Simulation summary

At the r²SCAN+D3(BJ) level, Nb_Mo⁰ (next to 3 S and 3 Se) in NbMo3S4Se4 [#6] (supercell of 24 atoms) shows an average DOS within approximately ±0.4 eV of the Fermi level of 0.327 states/eV per atom.
According to PBEsol, the (110) surface of CoNiSi2 [Pmc21] (11.0 Å film) has a vacuum work function of 4.60 eV.
According to r²SCAN, Sb_Pb in Ag5Pb2O6 [#162] (site fraction 1/4) has an average DOS within approximately ±0.4 eV of the Fermi level of 0.066 states/eV per atom.
According to PBE, the (100) surface of Cu3In2AlO6 [C2/m] (21.4 Å film) has a surface formation energy of 1.59 J/m².
According to PBEsol, the TiNbCN (11-20) surface [#160] (film 9.2 angstroms in thickness) has a surface formation energy of 3.09 J/m².
According to PBE, the (110) surface of Fe2CoPd [P4/mmm] (5.8 Å film) has an avg. NN distance rNN of 2.464 Å, a film thickness (nucleus to nucleus) of 3.944 Å and a smallest interatomic separation of 2.370 Å.
According to PBEsol, the CoCu2 (001) surface [#139] (film 5.5 angstroms in thickness) has a surface formation energy of 1.84 J/m².
According to PBEsol, Cl substituting for Se in wurtzite ZnSe [P63mc] (1 in 18) has an a-axis length of 4.004 Å, a lattice constant c of 6.554 Å, a ⟨d⟩ from the doped site to its 4 NNs of 2.571 Å and a volumetric strain based on volume per atom of 1.290 %.
At the PBEsol0 level, Zn_Al (site 1 of 3) in ordered In0.5Al1.5O3 [#146] (site fraction 1/12) shows a theoretical largest energy gap near the Fermi level of 4.401 eV, a theoretical HOMO-LUMO energy gap ΔEHL of 0.000 eV, a net spin magnetic moment per cell of 1 μ_B and a maximum spin magnetic moment on a single atom of 0.103 μ_B.
At the r²SCAN level, v_C⁰ (next to 4 Ge) in ordered Si0.5Ge0.5C [#115] (pure-element reservoirs, 32-atom supercell) shows a ΔEf of 2.78 eV.
According to WC, SiGe2N4 [#74] (remark: doubtful: it includes the strain energy of another functional's geometry) has a mixing energy relative to Si3N4 and Ge3N4 in the Fd-3m structure of -8.512 meV atom⁻¹.
According to PBEsol, the MoFeCuMg (110) surface [#99] (film 5.6 angstroms in thickness) has an avg. NN distance rNN of 2.520 Å, a film thickness (nucleus to nucleus) of 4.505 Å and a smallest interatomic separation of 2.346 Å.